First-principles data

BaSrCa4F12 (C2/m) was studied in LDA, where its E_mix (ref. BaCa2F6 and SrCa2F6, both Immm) equals 2.578 meV per atom.